calcium yttrium oxide CaY<sub>2</sub>O<sub>4</sub> (space group Fd-3m, cubic)
functional: HSE
remark: the crystal is unstable
negative of the reaction energy with ice: 0.80 eV per molecule